First-principles data

Task: estimate the revTPSS result for the (11-20) surface of ordered InP0.5As0.5 in P3m1, no. 156 (8.4 Å film) (remark: doubtful: it includes the strain energy of another functional's geometry).
Answer: surface energy 0.4 J/m2

Task: estimate the PW91 result for GeSb2Se2Te2 in R3m, no. 160 (remark: doubtful: the gap is so narrow that the bands may be inverted).
Answer: hole mass (harmonic mean over directions) 0.733 m_e

Task: estimate the optB88-vdW result for WMoReS6 in Cm, no. 8.
Answer: density of states within about 0.2 eV of the Fermi level 0.439 states/eV per atom

Task: estimate the AM05 result for the (001) surface of rock-salt VC in Fm-3m (12.3 Å film) (remark: doubtful: it includes the strain energy of another functional's geometry).
Answer: surface energy 1.4 J/m2
Experimentally, VC (Fm-3m) has a mean surface energy of 1.35 J/m².

Task: estimate the PBE+D3(BJ) result for ordered MoS1.75Se0.25 in P3m1, no. 156.
Answer: energy of formation -1.0 eV/atom

Task: estimate the LDA result for GeSb2Se4 in R3m, no. 160.
Answer: calculated smallest direct gap 0.346 eV

Task: estimate the HSE result for the (100) surface of B2Te5 in I4/m, no. 87 (7.6 Å film).
Answer: calculated band gap 1.5 eV

Task: estimate the HSE06@PBE result for the (010) surface of ordered Hf0.5Zr0.5O2 in Cmmm, no. 65 (13.8 Å film).
Answer: electron affinity 3.2 eV